Calculated properties

* amorphous InGaZnO4 surface at a coverage of 6.9 OH per nm², C atom (in C3H7AlO; bonded to H, O and 2 C) of the adsorbed product of the step O-H* + O-AlMe(OiPr)* → (O)2Al(OiPr)* + CH4 (earlier: AlMe2(OiPr) monomer binds at O-H and loses Me as CH4), θ = 0.86 nm⁻²: r2SCAN+rVV10 (remark: one small patch, and a learned potential made the glass; the surface is metastable, as it has a lower form; the product may have lower forms) bond length C-H 1.10 Å, bond length C-O 1.45 Å, bond length C-C 1.51 Å, height above the adsorbate-free surface's top heavy atom 1.7 Å
* Al(111) (clean surface), C atom (in C5H5; bonded to H and 2 C, and to Al of the surface) of the adsorbed product of the step CoCp2 → Co(C5H5)* + C5H5*, θ = 0.91 nm⁻²: r2SCAN+rVV10 (remark: the product may have lower forms) bond length C-H 1.08 Å, shortest bond length C-C 1.43 Å, longest bond length C-C 1.44 Å, bond length C-Al (to the surface) 2.31 Å, height above the adsorbate-free surface's top heavy atom 2.6 Å
* clean monoclinic HfO2(-111) surface, C atom (bonded to 3 H and N; one of 2 alike) of intact adsorbed HNMe2, θ = 0.76 nm⁻²: r2SCAN+rVV10 bond length C-H 1.09 Å, bond length C-N 1.47 Å, height above the adsorbate-free surface's top heavy atom 2.1 Å
* Ir(111) (clean surface), C atom (in C2H6Al; bonded to 3 H and Al) of the adsorbed product of the step AlHMe2 → AlMe2* + H*, θ = 0.98 nm⁻²: r2SCAN+rVV10 (remark: the product may have lower forms) bond length C-H 1.09 Å, bond length C-Al 1.94 Å, height above the adsorbate-free surface's top heavy atom 3.8 Å